{"compound": "Sr2FeAs2", "space_group": "Ibam", "method": "r²SCAN+rVV10", "ferromagnetic stabilization energy relative to the lowest competing magnetic order [meV per magnetic atom]": -15}
{"compound": "CdFeF4", "space_group": "C2/c, No. 15", "method": "r²SCAN+U", "remark": "the magnetic order is undecided", "ferromagnetic stabilization energy relative to the lowest competing magnetic order [meV per magnetic atom]": 0.0}
{"compound": "BaLaCoPdO6", "space_group": "R-3, No. 148", "method": "r²SCAN+U", "remark": "the magnetic order is undecided", "ferromagnetic stabilization energy relative to the lowest competing magnetic order [meV per magnetic atom]": 0.0}
{"compound": "Mn2Co4InSb", "space_group": "P4/mmm, No. 123", "method": "r²SCAN", "ferromagnetic stabilization energy relative to the lowest competing magnetic order [meV per magnetic atom]": 78}
{"compound": "Fe2O(PO4)", "space_group": "I41md", "method": "r²SCAN", "ferromagnetic stabilization energy relative to the lowest competing magnetic order [meV per magnetic atom]": -85}
{"compound": "Ni3O4", "space_group": "C2/m", "method": "r²SCAN+U", "ferromagnetic stabilization energy relative to the lowest competing magnetic order [meV per magnetic atom]": -47.9}
{"compound": "WF3 (tungsten trifluoride)", "space_group": "Pm-3m, No. 221", "method": "r²SCAN+U+rVV10", "ferromagnetic stabilization energy relative to the lowest competing magnetic order [meV per magnetic atom]": -114}
{"compound": "RbCoO2", "space_group": "I-42d, No. 122", "method": "r²SCAN+U", "ferromagnetic stabilization energy relative to the lowest competing magnetic order [meV per magnetic atom]": -298.3}
{"compound": "Mn2OCl2", "space_group": "Fdd2, No. 43", "method": "r²SCAN", "ferromagnetic stabilization energy relative to the lowest competing magnetic order [meV per magnetic atom]": -105}
{"compound": "RbRuIO6", "space_group": "Imma, No. 74", "method": "r²SCAN", "ferromagnetic stabilization energy relative to the lowest competing magnetic order [meV per magnetic atom]": -136}